When Al(OMe)3 adsorbed on α-cristobalite SiO2(101) with 4.9 single silanols per nm² (adsorbed as the whole molecule, 0.61 per square nanometre) is calculated with RPBE-D3//r2SCAN+rVV10 (remark: the same calculation in r2SCAN+rVV10 missed its lab check; counts from the monomer, though the vapour can be largely dimers), the electronic adsorption energy ΔE_ads, exothermic negative is -1.58 eV.